DFT results

tetragonal intermetallic Zr3FeRh2 [P4/mmm] | DFT-r2SCAN | wavelength of the dip in reflectivity: 420 nm | dip reflectivity R_dip: 43 %
orthorhombic zinc zirconium telluride (ZnZrTe2) [Amm2] | DFT-r2SCAN | wavelength of the dip in reflectivity: 570 nm | dip reflectivity R_dip: 39 %
monoclinic Y3PTe2 [C2/m] | r²SCAN+rVV10 | wavelength of the dip in reflectivity: 620 nm | dip reflectivity R_dip: 20 %
tetragonal scandium molybdenum indium carbide (Sc2MoInC) [P4/mmm] | DFT-r2SCAN | wavelength of the dip in reflectivity: 460 nm | dip reflectivity R_dip: 44 %